Q: What does SevenNet-0 (machine-learned potential) give for B1 NaH (-0.5% biaxial strain in the (001) plane)?
A: The E_strain is 0.088 meV atom⁻¹ and the average in-plane stress (tensile positive) is -0.204 GPa.

Q: What does PBEsol give for YScInN3 (P3m1) (-0.8% biaxial strain in the (11-20) plane)?
A: The E_strain is 2.216 meV atom⁻¹ and the average in-plane stress (tensile positive) is -3.187 GPa.

Task: estimate the PET-OMAD-S+D3(BJ) (machine-learned potential) result for wurtzite InSb (+2.25% shear strain between [1-100] and [11-20]).
Answer: E_strain 0.772 meV atom⁻¹ and σ_shear 0.349 GPa

Q: What does PET-MAD-S 1.6 (machine-learned potential) give for Ga2AlN3 (P3m1) (+3% biaxial strain in the (0001) plane)?
A: The E_strain is 27.63 meV atom⁻¹ and the average in-plane stress (tensile positive) is 12.71 GPa.

Task: estimate the MACE-MPA-0 (machine-learned potential) result for α-quartz-type GaAsO4 (+1.5% biaxial strain in the (11-20) plane).
Answer: E_strain 1.494 meV atom⁻¹ and average in-plane stress (tensile positive) 1.042 GPa

Task: estimate the PET-OMAD-S (machine-learned potential) result for matlockite PbFCl (-3% biaxial strain in the (100) plane).
Answer: E_strain 8.533 meV atom⁻¹ and average in-plane stress (tensile positive) -2.360 GPa

Q: What does PBEsol give for ordered AlAs0.25Sb0.75 (R3m) (+3% biaxial strain in the (0001) plane)?
A: The E_strain is 17.63 meV atom⁻¹ and the average in-plane stress (tensile positive) is 3.272 GPa.

Task: estimate the rigid-ion Morse (force field) result for gamma-Co2SiO4 (-2% uniaxial strain along [001]).
Answer: E_strain 2.578 meV atom⁻¹ and longitudinal stress in uniaxial tension (+) or compression (−) -4.324 GPa

Q: What does MACE-MPA-0 (machine-learned potential) give for ZrWC2 (Pmm2) (-3% uniaxial strain along [001])?
A: The E_strain is 12.97 meV atom⁻¹ and the longitudinal stress in uniaxial tension (+) or compression (−) is -12.01 GPa.

Q: What does PET-MAD-S 1.6 (machine-learned potential) give for ordered ZnS0.6Te0.4 (R3m) (-2% uniaxial strain along [11-20])?
A: The E_strain is 2.528 meV atom⁻¹ and the longitudinal stress in uniaxial tension (+) or compression (−) is -1.694 GPa.

Task: estimate the LDA result for ordered Hf0.5Zr0.5O2 (P-4m2) (+0.8% biaxial strain in the (001) plane).
Answer: E_strain 2.613 meV atom⁻¹ and average in-plane stress (tensile positive) 4.816 GPa

Task: estimate the PET-OMat-S (machine-learned potential) result for Fe3CoPdNi7 (Pmm2) (+1.5% biaxial strain in the (001) plane, other dimensions held).
Answer: E_strain 5.463 meV atom⁻¹ and average in-plane stress (tensile positive) 5.205 GPa

Task: estimate the PET-MAD-S 1.6+D3(BJ) (machine-learned potential) result for ordered Sn0.5Si0.5O2 (P2) (+2% biaxial strain in the (001) plane).
Answer: E_strain 1.787 meV atom⁻¹ and average in-plane stress (tensile positive) 0.969 GPa

Task: estimate the Stillinger-Weber (force field) result for Cd8SSe7 (Pm) (+1.5% shear strain between [100] and [010]).
Answer: E_strain 0.601 meV atom⁻¹ and σ_shear 0.470 GPa

Q: What does PET-MAD-S 1.6+D3(BJ) (machine-learned potential) give for SbAsF6 (Pm) (+1.8% shear strain between [100] and [010]) (remark: doubtful: it relaxed to a cell whose proportions differ from the given one's by over 8%)?
A: The E_strain is 0.133 meV atom⁻¹ and the σ_shear is 0.147 GPa.

Q: What does PBEsol give for wurtzite GaAs (P63mc) (+2% biaxial strain in the (10-10) plane, other dimensions held)?
A: The E_strain is 9.210 meV atom⁻¹ and the average in-plane stress (tensile positive) is 3.109 GPa.

Task: estimate the PET-OMAD-S (machine-learned potential) result for ordered Mg0.5Zn0.5O (P-4m2) (+3.6% shear strain between [100] and [001]).
Answer: E_strain 3.126 meV atom⁻¹ and σ_shear 2.331 GPa

Task: estimate the PET-MAD-S 1.6+D3(BJ) (machine-learned potential) result for ordered AlP0.5As0.5 (R3m) (-1.5% uniaxial strain along [0001]).
Answer: E_strain 2.113 meV atom⁻¹ and longitudinal stress in uniaxial tension (+) or compression (−) -2.097 GPa

Task: estimate the PET-OMAD-S (machine-learned potential) result for CuAlAsBr (I2_12_12_1) (+0.8% biaxial strain in the (001) plane).
Answer: E_strain 0.528 meV atom⁻¹ and average in-plane stress (tensile positive) 0.483 GPa

Task: estimate the Stillinger-Weber (force field) result for ordered Cd0.25Zn0.75S0.75Se0.25 (Pm) (+1.5% biaxial strain in the (001) plane, other dimensions held).
Answer: E_strain 5.330 meV atom⁻¹ and average in-plane stress (tensile positive) 2.536 GPa

Task: estimate the PET-MAD-S 1.6 (machine-learned potential) result for HfZr (P-6m2) (+1% biaxial strain in the (0001) plane).
Answer: E_strain 2.892 meV atom⁻¹ and average in-plane stress (tensile positive) 1.963 GPa

Q: What does MACE-MPA-0 (machine-learned potential) give for erniggliite (Tl2As2SnS6) (+1.5% uniaxial strain along [0001], other dimensions held)?
A: The E_strain is 0.660 meV atom⁻¹ and the longitudinal stress in uniaxial tension (+) or compression (−) is 0.498 GPa.

Task: estimate the LDA result for CaCdF4 (R-3m) (+2.25% biaxial strain in the (10-10) plane).
Answer: E_strain 6.137 meV atom⁻¹ and average in-plane stress (tensile positive) 3.479 GPa

Q: What does MACE-MPA-0 (machine-learned potential) give for TiTa3Co8 (P3m1) (-1.5% uniaxial strain along [0001])?
A: The E_strain is 1.810 meV atom⁻¹ and the longitudinal stress in uniaxial tension (+) or compression (−) is -3.051 GPa.

Task: estimate the LDA result for TiSn2S2Se4 (P3m1) (-1% uniaxial strain along [11-20]).
Answer: E_strain 0.829 meV atom⁻¹ and longitudinal stress in uniaxial tension (+) or compression (−) -1.202 GPa

Q: What does rigid-ion Morse (force field) give for Ba2ZrTiO6 (Fm-3m) (+1.5% biaxial strain in the (001) plane)?
A: The E_strain is 4.938 meV atom⁻¹ and the average in-plane stress (tensile positive) is 3.737 GPa.

Task: estimate the LDA result for ordered Mg0.5Zn0.5Te (P3m1) (+2% biaxial strain in the (0001) plane).
Answer: E_strain 5.772 meV atom⁻¹ and average in-plane stress (tensile positive) 1.533 GPa

Q: What does PET-OMat-S+D3(BJ) (machine-learned potential) give for KHF2 (I4/mcm) (+1.5% uniaxial strain along [100])?
A: The E_strain is 0.365 meV atom⁻¹ and the longitudinal stress in uniaxial tension (+) or compression (−) is 0.562 GPa.

Task: estimate the PET-OMAD-S (machine-learned potential) result for Cd2SSe (P3m1) (-1.5% uniaxial strain along [0001]).
Answer: E_strain 1.185 meV atom⁻¹ and longitudinal stress in uniaxial tension (+) or compression (−) -0.924 GPa

Q: What does SevenNet-0 (machine-learned potential) give for LaAlSi (I4_1md) (+1.2% biaxial strain in the (001) plane)?
A: The E_strain is 2.143 meV atom⁻¹ and the average in-plane stress (tensile positive) is 1.202 GPa.

Task: estimate the PET-OMAD-S+D3(BJ) (machine-learned potential) result for Ge2SiN4 (Pm) (+2% uniaxial strain along [010], other dimensions held).
Answer: E_strain 6.055 meV atom⁻¹ and longitudinal stress in uniaxial tension (+) or compression (−) 8.292 GPa

Q: What does MACE-MPA-0 (machine-learned potential) give for LaThRu6B4 (P6/mmm) (-3% biaxial strain in the (10-10) plane, other dimensions held)?
A: The E_strain is 38.29 meV atom⁻¹ and the average in-plane stress (tensile positive) is -15.94 GPa.